First-principles data

Task: estimate the DFT-HSE06 result for the (100) surface of AgTaO(SeO3)2 (Cmcm) (ending in Se over O, from the bulk band edges).
Answer: IP 5.9 eV